We ran r²SCAN on the (10-11) surface of Na11AgAl4F24 (R3) (remark: perhaps lowered by a distortion) and found that its surface energy is 0.60 J/m².

We ran Boltzmann equation in PBEsol on AuIn11Rb8 (R-3c) (temperature: 300) and found that its mean width of the phonons, as a share of their frequency, at 300 K by the Boltzmann equation in PBEsol is 9.58 %.

We ran r2SCAN, from the optical spectrum on Li6GeSbSeS (I4mm) and found that its plasma energy of the free electrons is 5.12 eV.

When Na2NbO4Ta (P-6m2) (temperature: 300) is calculated with HSE06, the mean lattice thermal conductivity with one isotope of each element at 300 K by the Boltzmann equation in HSE06 is 33.62 W/(m K), the share of the heat-carrying phonons' scattering that is by four-phonon collisions at 300 K by the Boltzmann equation in HSE06 is 7.3 % and the free path beyond which half of the heat is carried at 300 K by the Boltzmann equation in HSE06 is 54.9 nm.

We ran AMSET without the carriers' screening of phonons (r2SCAN's bands fitted to HSE06's, with spin-orbit coupling) on half-Heusler BiLuNi (temperature: 300, bands: hse06, carriers: holes, doping: 19) and found that its Seebeck coefficient with 10¹⁹ holes per cm³ at 300 K by AMSET is 146 μV/K, its peak power factor with holes at 300 K by AMSET is 43.5 μW/(cm K²), its peak power factor with holes at 300 K by AMSET along the best axis is 43.5 μW/(cm K²), its ratio of the best axis's peak power factor with holes at 300 K by AMSET to the worst axis's at that doping is 1.0 and its peak figure of merit with holes at 300 K for an assumed lattice is 0.49.

We ran r2SCAN+rVV10 on C12H9BNF5 (P1) and found that its bulk modulus is 10 GPa.

We ran r2SCAN+rVV10 on As2Be3 (I-42d) and found that its density is 4.01 g/cm³, its energy above competing phases is 13 meV/atom and its cohesive energy is 3.73 eV/atom.

When CuO3Se (Pbca) (temperature: 300) is calculated with r2SCAN+U, the share of the heat-carrying phonons' scattering that is by four-phonon collisions at 300 K by the Boltzmann equation in r2SCAN+U is 8.0 % and the free path beyond which half of the heat is carried at 300 K by the Boltzmann equation in r2SCAN+U is 32.3 nm.

When Ir4NbSb4Sc2V (I-4) is calculated with r²SCAN, the formation energy is -0.87 eV per atom.

We ran HSE06 on Pd2SSe2 (Pmmn) and found that its theoretical band gap is 0.87 eV.

We ran Boltzmann equation in r2SCAN+rVV10 on Hf5PtS24Zr6 (P-31m) (temperature: 300) and found that its mean lattice thermal conductivity at 300 K by the Boltzmann equation in r2SCAN is 3.53 W/(m K), its lattice thermal conductivity in r2SCAN with dispersion forces at 300 K in the worst direction is 1.88 W/(m K), its ratio of the best direction's lattice thermal conductivity to the worst's at 300 K by the Boltzmann equation in r2SCAN is 2.31 and its mean width of the phonons, as a share of their frequency, in r2SCAN with dispersion forces at 300 K is 3.6 %.

When a (11-23)-oriented surface of Cu3SbSn2 (P6_3/mmc) is calculated with r²SCAN, the surface energy is 0.81 J/m².

When Cu2TaTe4Tl (C2) is calculated with HSE06, the theoretical least direct gap is 1.61 eV.

When CaCdCs2F6 (Fm-3m) is calculated with r²SCAN, the net magnetic moment is 0.00 μB per atom.

When delafossite CuScO2 (R-3m) (temperature: 300) is calculated with r2SCAN+U, the share of the heat-carrying phonons' scattering that is by four-phonon collisions at 300 K by the Boltzmann equation in r2SCAN+U is 17.1 % and the free path beyond which half of the heat is carried at 300 K by the Boltzmann equation in r2SCAN+U is 77.5 nm.

When trirutile F6Fe2Li (P4_2nm) is calculated with r2SCAN+U, the density is 3.82 g/cm³ and the energy above competing phases is -6 meV/atom.

We ran r2SCAN+rVV10 on AlN2Ti (P4/nmm) and found that its contrast of the reflectance between polarisations at 633 nm is 36 points.

We ran r2SCAN+U on Ba6Ni5O15 (R32) and found that its formation energy is -1.98 eV per atom.

We ran r²SCAN on LaLu2ScTe6 (Cmc21) (remark: with a line 95% as strong at 120 cm⁻¹) and found that its strongest infrared line is 165 cm⁻¹.

When ClInS (P3m1) is calculated with r2SCAN+rVV10, the theoretical least direct gap is 2.36 eV and the theoretical band gap with spin-orbit coupling is 2.33 eV.

We ran r²SCAN on MnNiAl4 (P1) and found that its volume is 13.5 Å³ per atom.

When B2CSc2 (R-3m) (spin-orbit: if heavy) is calculated with anisotropic Eliashberg theory in r2SCAN, the superconducting temperature by anisotropic Eliashberg theory in r2SCAN, with any correction for spin-orbit coupling is 1.4 K.

When BeC2Sc2 (I4/mmm) is calculated with r²SCAN, the formation energy is -0.50 eV per atom.

When a (101)-oriented surface of GaO6ScTe (P4_2nm) is calculated with r²SCAN, the surface energy is 1.36 J/m².

We ran HSE06 on C12MgSi12 (P3m1) and found that its theoretical least direct gap is 3.93 eV, its density is 3.21 g/cm³ and its energy above competing phases is 22 meV/atom.

When LiO2Ti (Pmmn) is calculated with r²SCAN, the mean absorption of a small sphere in water from 700 to 1350 nm is 7.2 μm² per μm³ and the mean absorption of a small sphere in water from 400 to 700 nm is 30.2 μm² per μm³.

We ran r²SCAN on HfN2Nb (P6_3/mmc) and found that its net magnetic moment is 0.00 μB per atom.

When Mg3S4V (R-3m) is calculated with HSE06, the theoretical band gap is 3.10 eV.

When V3GaB8 (P-6m2) is calculated with r²SCAN, the density is 5.02 g/cm³, the cohesive energy is 6.03 eV/atom and the states at Fermi level is 0.332 per eV per atom.

When H6LaTh2 (I4/mmm) is calculated with r²SCAN, the formation energy is -0.64 eV per atom.

We ran r²SCAN on Cs5KTi2O7 (P-1) and found that its volume is 23.3 Å³ per atom.

When In2Se3 (Cmc2_1) (carriers: both) is calculated with HSE06, the least vertical distance from the electrons' band to the next, near its edge, in HSE06, up to 5 eV is 0.56 eV, the hole mass in HSE06, in the lightest direction is 0.30 mₑ, the hole mass in HSE06, in the heaviest direction is 3.39 mₑ, the assured density-of-states mass of the holes in HSE06 is 2.47 mₑ, the complexity factor of the holes in HSE06 is 6.5 and the assured complexity factor of the holes in HSE06 is 6.5.